## Rh (space group Fm-3m), random substitution of rhodium by germanium, 12.0 defects per 100 lattice sites
DFT (PBEsol) results
typical nearest-neighbor distance d(Ge–Ge): 2.97 angstrom
typical nearest-neighbor distance from Ge to Rh: 2.57 angstrom
typical nearest-neighbor distance d(Rh–Rh): 2.64 angstrom